1. Ga dangling bond (backed by two As and one O) with Mg in place of the Ga near the interface of Al2O3 on Ga-terminated GaAs(001), 0.7 Å beneath interface 1 in GaAs, upper cation-terminated (001) GaAs–Al2O3 interface: HISS (remark: one site in one model; shallow levels aren't counted; the defect moves or rebonds away from this site) preferred charge state in the p-type limit (Fermi level at the GaAs VBM) 2 e, stable charge state for the Fermi level at the GaAs conduction band minimum 0.00 e
2. interstitial H near the interface of pseudomorphic Al0.25Ga0.75As on GaAs(001), 5.6 Å into the Al0.25Ga0.75As from interface 1, bonded to 1 As + 1 Ga at charge +1, bonded to 1 Al at charge -1: TASK (remark: one site in one model; shallow levels aren't counted) preferred charge state in the p-type limit (Fermi level at the GaAs VBM) 1 e, stable charge state for the Fermi level at the GaAs conduction band minimum -1 e